Calculated properties

Compound	Case	Theory	Electron work function [eV]
Zr₃Si₂	(100)-oriented film, ~11 Å thick, outermost Si replaced by As	DFT-LDA	3.46